Simulation summary

| Crystal | Case | Theory | Remark | Activation energy from the adsorbed state [eV] | TS energy relative to separated reactants [eV] |
|---|---|---|---|---|---|
| dried amorphous SiO2, with strained, exposed Si and 1.4 free OH per nm² | reaction O-H* + SnCl4 → O-SnCl3* + HCl, 1.45 nm² cell | HSE06-D3(BJ)//r2SCAN+rVV10 | r2SCAN+rVV10 missed its lab check on barriers; one patch of a glass that a learned potential made; the slab has a lower form | 1.07 | 0.10 |